Simulation summary

| Formula | Space group | System | Theory | Remark | Result |
|---|---|---|---|---|---|
| cubic Rb2SnBr6 | - | at 1 GPa | HSE06@PBE | - | computed minimum direct energy gap 2.016 eV |
| MnFeTi4O8 | F-43m | +2% biaxial strain in the (001) plane | DFT-PBEsol | - | magnetic moment 0.47 Bohr magnetons per atom |
| SbAl5PAs5 | Cm | - | DFT (LDA) | doubtful: it includes the strain energy of another functional's geometry | heat of formation -0.29 eV atom⁻¹ |
| GaBAsSb | Pmm2 | on the lattice of InBAsSb | DFT-PBEsol | - | density of states N(E) averaged over approximately EF ± 0.2 eV 0.444 states/eV per atom; mean Fermi speed 6.436 10⁵ m/s |